Simulation summary

| Compound | Space group | System | Functional | Result |
|---|---|---|---|---|
| YHO | #131 | - | r²SCAN | volume 12.3 Å³/atom |
| AgP2 | P21/c | - | r2SCAN, averaged at 300 K | ⟨m_h*⟩ 0.36 m_e |
| Li2AgBiSe3 | R3m | - | r2SCAN+rVV10 | ΔE_f -0.77 eV/atom |
| Sm2Te3 | Pnma | temperature: 300 | r²SCAN | largest principal value of the r2SCAN BTE lattice thermal conductivity tensor at 300 K 2.20 W/m·K; κ_L (avg., isotopically pure, 300 K, r2SCAN-BTE) 1.72 W/m·K; Γ_4ph/Γ_total of heat-carrying phonons at 300 K (r2SCAN, BTE) 8 %; cutoff MFP giving half of the total lattice thermal conductivity at 300 K by the BTE with the r2SCAN meta-GGA 13.4 nm |